Calculated properties

At the r2SCAN+rVV10 level, InGaAs2(100) [zincblende (110)] covered by praseodymium bromide (10-10) shows a work of separation of 0.21 J m⁻², a minimum interfacial distance of 2.81 Å and an interfacial dipole of 0.00 eV. According to r2SCAN+rVV10, HgIn(01-12) covered by Nb3Se4(10-10) has a work of separation of 1.13 J m⁻², a minimum interfacial distance of 2.80 Å and a work function of Nb3Se4 minus that of HgIn of -0.40 eV. At the r2SCAN+rVV10 level, Co2MnSi(110) covered by CoPt(001) shows a work of separation of 4.42 J m⁻², a minimum interfacial distance of 2.32 Å and a work function of CoPt minus that of Co2MnSi of -0.38 eV. At the r2SCAN+rVV10 level, zirconium triselenide (001) covered by yttrium fluoride (010) shows a work of separation of 0.23 J m⁻², a minimum interfacial distance of 3.04 Å and an interfacial dipole of -0.01 eV. According to r2SCAN+rVV10, tantalum triselenide (001) covered by vanadium diboride (10-12) has a work of separation of 1.84 J m⁻², a minimum interfacial distance of 2.10 Å and a work function of VB2 minus that of TaSe3 of -1.73 eV. At the r2SCAN+rVV10 level, HgCdO2(11-1) covered by holmium monosulfide (100) (remark: this method failed a lab check: work of separation) shows a work of separation of 3.52 J m⁻². At the r2SCAN+rVV10 level, P6/mmm AlB2(0001) on P21/m HfTe3(001) shows a work of separation of 0.44 J m⁻², a minimum interfacial distance of 3.36 Å and a work function of AlB2 minus that of HfTe3 of 1.16 eV. According to r2SCAN+rVV10, Fm-3m Al(111) on Pm-3n Nb3Te(111) has a work of separation of 3.21 J m⁻², a minimum interfacial distance of 2.71 Å and a work function of Al minus that of Nb3Te of 0.47 eV. According to r2SCAN+rVV10, Fm-3m CaSe(100) on I4/mmm Na4OI2(001) has a work of separation of 0.23 J m⁻², a minimum interfacial distance of 3.35 Å and an interfacial dipole of 0.21 eV. According to r2SCAN+rVV10, ferroelectric orthorhombic hafnium oxide (100) covered by cubic tantalum nitride (100) (remark: this method failed a lab check: work of separation) has a work of separation of 2.46 J m⁻². According to r2SCAN+rVV10, P6/mmm LaGa2(10-11) on I-42d MgSiAs2(100) (remark: this method failed a lab check: work of separation) has a work of separation of 1.63 J m⁻². At the r2SCAN+rVV10 level, the rutile-type tin dioxide (101)–silver(001) interface (remark: this method failed a lab check: a work of adhesion's change between two substrates) shows a work of separation of 1.37 J m⁻², an interfacial work of adhesion (bounded above by 2γ of the metal) of 1.37 J m⁻² and a contact angle of 87 °. According to r2SCAN+rVV10, CoAl(110) on ZrO2(−111) (baddeleyite structure) (remark: this method failed a lab check: a work of adhesion's change between two substrates) has a work of separation of 1.20 J m⁻², an interfacial work of adhesion (bounded above by 2γ of the metal) of 1.20 J m⁻² and a contact angle of 123 °. According to r2SCAN+rVV10, the lithium niobate-type lithium tantalate (10−10)–yttrium(0001) interface (remark: this method failed its lab check) has a work of separation of 2.02 J m⁻² and an interfacial work of adhesion (bounded above by 2γ of the metal) of 2.02 J m⁻². At the r2SCAN+rVV10 level, Ag2BaS2(0001) covered by Bi2GeTe4(0001) shows a work of separation of 0.52 J m⁻², a minimum interfacial distance of 2.85 Å and an interfacial dipole of -0.48 eV. At the r2SCAN+rVV10 level, nickel monosilicide (011) covered by tetragonal molybdenum dioxide (100) shows a work of separation of 1.68 J m⁻², a minimum interfacial distance of 1.67 Å and a work function of MoO2 minus that of NiSi of 1.61 eV. According to r2SCAN+rVV10, nickel oxide (100) covered by palladium(100) (remark: this method failed a lab check: work of separation) has a work of separation of 1.82 J m⁻². According to r2SCAN+rVV10, calcium pyrotantalate (110) covered by silver(111) (remark: this method failed a lab check: work of separation) has a work of separation of 0.48 J m⁻². According to r2SCAN+rVV10, bismuth metasilicate (110) covered by tricalcium tungstate (010) has a work of separation of 1.33 J m⁻², a minimum interfacial distance of 2.16 Å and an interfacial dipole of 0.66 eV. At the r2SCAN+rVV10 level, R-3c AlF3(10-14) on F-43m InP(110) shows a work of separation of 0.74 J m⁻², a minimum interfacial distance of 2.20 Å and an interfacial dipole of 1.88 eV. According to r2SCAN+rVV10, red lead (100) covered by InGaP2(100) [zincblende (110)] has a work of separation of 1.49 J m⁻², a minimum interfacial distance of 1.57 Å and an interfacial dipole of -0.05 eV. At the r2SCAN+rVV10 level, R-3c CaCO3(21-34) on P21/m HfSe3(001) shows a work of separation of 0.25 J m⁻², a minimum interfacial distance of 3.11 Å and an interfacial dipole of 0.77 eV. According to r2SCAN+rVV10, cubic lanthanum oxide (110) covered by MgSe2(110) has a work of separation of 0.81 J m⁻², a minimum interfacial distance of 1.76 Å and an interfacial dipole of 2.04 eV. According to r2SCAN+rVV10, cubic cadmium selenide (111)A covered by hexagonal molybdenum disulfide (0001) has a work of separation of 0.33 J m⁻², a minimum interfacial distance of 3.11 Å and an interfacial dipole of -0.11 eV.